With DFT-PBE, we obtain for a neutral B vacancy in w-BN (P63mc) (under +1.5% of biaxial strain in the (0001) plane, 48-atom cell) a net spin magnetisation per cell of 3 Bohr magnetons and a highest spin moment of any atom of 0.362 Bohr magnetons.